BCl3 adsorbed on the clean NiAl(110) surface, coverage 1.08 per nm², intact by r2SCAN+rVV10 => shortest Cl-Al bond length between adsorbate and surface 2.38 Å, shortest B-Ni bond length between adsorbate and surface 2.02 Å, largest change in boron-chlorine bond length on adsorption 0.254 Å
a-GaZnO (Ga:Zn = 1:2), Zn atom (bonded to 4 O at 1.92 to 2.11 Å), defect-free, quenched sample 1 by HSE06 on r2SCAN geometries (remark: such values missed their lab check; a learned potential made the glass) => ⁶⁷Zn quadrupole coupling C_Q (eQV_zz/h) 20.9 MHz
aqueous oxidation of the Si-H bond of Si(OSiH3)(SiH3)(OH)-H (a cluster model of silicon with oxygen) by HO2⁻, 3 further explicit waters, etchant at 1 mol/L, multistep oxidation by ωB97M-V/SMD//B3LYP-D4 (remark: this method missed its lab check; probably too high, as this functional overestimates saddles with a long O-O bond) => activation free energy at 25 °C (largest rise from the reactants or any earlier minimum) 59.2 kJ mol⁻¹, log10(k_Eyring/s⁻¹) per bond at 25 °C with 1 mol/L etchant 2.4, log_10 of the per-bond second-order Eyring rate constant (M⁻¹ s⁻¹) at 25 °C in the dilute limit 5.3
Al-terminated (110) facet of γ-phase TiAl with adsorbed F atoms, 1.37 nm² cell by r2SCAN+rVV10//rev-vdW-DF2 (remark: not checked against measurements; the surface itself rearranges; lies above a mixture of thinner and denser layers in rev-vdW-DF2; the slab's lower magnetic state isn't used) => E_f per adsorbate at 6.6 nm⁻² (average, referenced to F2(g)) -4.59 eV, E_f per adsorbate at 8.8 nm⁻² (average, referenced to F2(g)) -4.58 eV, E_f per adsorbate at 13.1 nm⁻² (average, referenced to F2(g)) -4.65 eV, E_f per adsorbate at 15.3 nm⁻² (average, referenced to F2(g)) -4.66 eV, E_f per adsorbate at 17.5 nm⁻² (average, referenced to F2(g)) -4.67 eV
Al2O3(0001) (α phase, bare surface), reaction Al(CF3COO)2* + CF3COOH(g) → Al(CF3COO)3* + H* (on O) at a top Al atom (originally bonded to 3 O), 1.37 nm² cell by ωB97M-V//r2SCAN+rVV10 (remark: not checked against measurements; a state may be metastable) => reaction energy of the ligand's uptake -2.41 eV
excess fluorine atom in a-WN, mean over cells by r2SCAN (remark: not checked against measurements; a cell of the glass isn't fully settled; a learned potential made the glass) => zero-point correction to the solution energy at the most stable site (from F2 gas) 0.04 eV, zero-point correction to the activation energy of permeation (from F2 gas) 0.03 eV, zero-point correction to the activation energy of diffusion -0.01 eV
an adlayer of CH3C on Al-terminated Al3Ti(110), 1.4 nm² cell by RPBE//rev-vdW-DF2 (remark: not checked against measurements) => mean energy of formation per adsorbate from CH4(g) and H2(g) at 0.7 per nm² 2.59 eV, mean energy of formation per adsorbate from CH4(g) and H2(g) at 2.9 per nm² 2.64 eV, mean energy of formation per adsorbate from CH4(g) and H2(g) at 4.3 per nm² 2.69 eV, mean energy of formation per adsorbate from CH4(g) and H2(g) at 5.0 per nm² 2.82 eV
amorphous phase of In-Ga-Zn-O with 1:1:2 cation stoichiometry, H atom (of a hydroxyl; nearest O at 0.978 and 2.27 Å; its O has Ga at 1.90 Å (which has 4 O), Zn at 2.07 Å (5 O)) at interstitial H (charge +1; as a hydroxyl; nearest metals Ga at 2.4 Å, Zn at 2.6 Å, Zn at 2.8 Å, Ga at 2.8 Å and In at 3.0 Å) by HSE06 on r2SCAN geometries (remark: such values missed their lab check, which had only other elements; a learned potential made the glass) => ²H C_Q 0.262 MHz, asymmetry parameter η of the electric field gradient tensor 0.04
gaseous WSF4⁺, doublet, cation of: tetrafluorosulfidotungsten by ωB97X-D3(BJ) => distance between W and S 2.234 Å, distance from the W centre to the nearest ligand F atom 1.796 Å, longest centre–ligand distance r_max(W–F) 1.813 Å, θ_min(F–W–F) 92 °, largest angle subtended at W by two F atoms 172 °, narrowest F–W–S angle 86 °
CuAl2 in I4/mcm, randomly placed Cu vacancies, 11.9 per 100 lattice sites, or 36% of the Cu sites by PBEsol (remark: a cell changed shape, which a film might not allow) => minimum interatomic distance r_min for Cu-Cu pairs 2.42 Å, closest Cu···Al contact 2.40 Å, minimum interatomic distance r_min for Al-Al pairs 2.66 Å
α-PbO2-type TiO2 with 2 Mg for Ti and 4 Ta for Ti in 12 formula units, lowest arrangement found, stress-free by PBEsol (remark: the same calculation in r2SCAN+rVV10 missed its lab check; these methods wrongly put other TiO2 phases below rutile; the α-PbO2-type cell's phonons weren't tested) => energy with the rutile phase taken as zero -15.9 meV per formula unit
Si(CH3)(OH)2–OSi(OH)3 + H3PO4 (aqueous Si–O cleavage, low-k organosilicate cluster model), 3 further explicit waters, etchant at 1 mol/L, a second alternative to the lowest path found, associative path by PBE0-D3(BJ)/SMD//B3LYP-D4 (remark: this method missed its lab check) => activation free energy at 25 °C (largest rise from the reactants or any earlier minimum) 92.6 kJ mol⁻¹
β-Si3N4, Mg on the Si site, in its lowest form at each charge by DD-r2SCAN (remark: not checked against measurements) => (1−/2−) double acceptor level above the valence band 2.00 eV, ∂(ε(-1/-2) − E_VBM)/∂P 1 meV/GPa, pressure coefficient of the depth of the (-1/-2) charge transition level below the conduction band edge 13 meV/GPa
amorphous In-Zn oxide (In:Zn = 1:1), O atom (neighbours Zn at 2.10 Å (which has 4 O), In at 2.11 Å (5 O), In at 2.16 Å (6 O), In at 2.25 Å (5 O); 2.43 Å from the defect) at interstitial H (charge 0; as H on metal; nearest metals Zn at 1.8 Å, Zn at 1.8 Å, In at 2.9 Å, In at 3.0 Å and Zn at 3.2 Å) by LAK on r2SCAN geometries (remark: a learned potential made the glass; the structure isn't a minimum in HSE06; this form is never the stable one in HSE06) => one-third of the trace of the ¹⁷O hyperfine tensor -30.3 MHz, smallest-magnitude ¹⁷O A-tensor principal component -16.4 MHz, intermediate-magnitude ¹⁷O A-tensor principal component -16.6 MHz, largest-magnitude principal component of the oxygen-17 hyperfine interaction -57.7 MHz
gas-phase reaction Al(N(CH3)2)2(CH3O) → AlH(N(CH3)2)(CH3O) + CH3NCH2 by CCSD(T)//PBE0-D3(BJ) (remark: not checked against measurements) => ΔHr(T = 298 K) 160.2 kJ mol⁻¹
Ni vacancy on Si-terminated fluorite NiSi2(311), ideal cut, lowest-energy termination by r2SCAN + transition-state theory with r2SCAN vibrations (remark: this method missed its lab check on pure metals' adatoms; its lowest form is Si vacancy plus Si on Ni's site; a lower path may exist; a lower form of the defect may exist; may depend on the cell's size; this ideal face wouldn't be stable in equilibrium) => base-10 logarithm of the defect diffusion coefficient (cm²/s) parallel to [0-11] at 300 °C -16.8